## outward diffusion of H at the Ir(100) surface, 1.7 H atoms/nm², from its most stable site up to 2.15 Å deep to that on the surface
BEEF-vdW on rescaled rev-vdW-DF2 geometries results
remark: the real surface reconstructs, unlike this one
zero-point-exclusive overall barrier height: 0.22 eV

## ZnO:Hf (P6_3mc, N_Hf = 8.8×10²⁰ cm⁻³, substitutional on 2.08% of the Zn sublattice), periodically repeated neutral dopants, lattice constants fixed at the undoped r2SCAN values, no SOC
LAK on r²SCAN geometries results
remark: the same calculation in HSE06 missed its lab check
εF − εv: 2.853 eV
blue shift of the absorption edge: 1.569 eV
conduction-electron optical mass m_opt: 0.526 m0
Drude plasma frequency: 2.15 eV